Computed values

ZnZr deposited on a-Al2O3 | DFT-r2SCAN (remark: a learned potential made the glass; this method failed a lab check: effective work function on HfO₂) | effective work function 3.767 eV
crystalline Pt3Ag deposited on a-Al2O3, interfacial oxygen 2 nm⁻² | DFT-r2SCAN (remark: a learned potential made the glass; this method failed its lab check) | effective work function 5.841 eV
VSi3 deposited on a-HfO2 | DFT-r2SCAN (remark: a learned potential made the glass; this method failed a lab check: effective work function on HfO₂) | effective work function 4.010 eV
crystalline TiZrC2 on amorphous HfSiO4 with 7 O/nm² between them | DFT-r2SCAN (remark: a learned potential made the glass; this method failed its lab check) | effective work function 4.230 eV